Computed values

crystal & symmetry & system & method & remark & E(α = 1 μm⁻¹) [eV] \\
\hline
Ga$_8$SiO$_{14}$ & Pmc2$_1$ & - & r2SCAN with independent particles and HSE06's gap, where absorption reaches 1 per μm & 0.45 eV above the gap & 4.51 \\
Cd$_4$BeTe$_5$ & I$\bar{4}$ & gap: HSE06, wavelength: 589, thickness: 30 & r2SCAN with independent particles and HSE06's gap, where absorption reaches 1 per μm & - & 2.02 \\